Computed values

formula  system  theory  remark  result
amorphous In2O3 (a-In2O3)  O atom (bonded to 4 In; 3.97 Å from the defect) at an O vacancy holding one H (charge +1; as H on metal; the missing O was bonded to 4 In; nearest metals In at 1.9 Å, In at 2.2 Å, In at 2.2 Å, In at 2.7 Å and In at 3.4 Å)  LAK on r2SCAN geometries  such values missed their lab check; a learned potential made the glass  quadrupole coupling C_Q of ¹⁷O -0.92 MHz
amorphous In-Ga-Zn oxide (In:Ga:Zn = 3:1:1)  O atom (bonded to 2 In and 1 Ga; 2.94 Å from the defect) at an O vacancy holding one H (charge +1; as H on metal; the missing O was bonded to 3 In and 1 Zn; nearest metals In at 2.1 Å, In at 2.2 Å, Zn at 2.6 Å, In at 2.7 Å and Zn at 2.9 Å)  r2SCAN  such values missed their lab check; a learned potential made the glass; the sign means little, as η is near 1  quadrupole coupling C_Q of ¹⁷O -3.65 MHz; field-gradient asymmetry η 0.92
amorphous InZnO_x (In/Zn = 1/5)  O atom (bonded to 1 In and 3 Zn at 1.92 to 2.17 Å), quenched sample no. 3, free of defects  r2SCAN  such values missed their lab check; a learned potential made the glass  quadrupole coupling C_Q of ¹⁷O 2.55 MHz; field-gradient asymmetry η 0.35
amorphous InGaO_x (In/Ga = 1/5)  O atom (bonded to 1 In and 2 Ga; 2.99 Å from the defect) at an O vacancy holding one H (charge +1; as H on metal; the missing O was bonded to 3 Ga; nearest metals Ga at 1.9 Å, Ga at 2.2 Å, Ga at 2.5 Å, Ga at 3.4 Å and Ga at 3.4 Å)  HSE06 on r2SCAN geometries  such values missed their lab check; a learned potential made the glass; includes a lasting rearrangement of the glass; the sign means little, as η is near 1  quadrupole coupling C_Q of ¹⁷O 4.60 MHz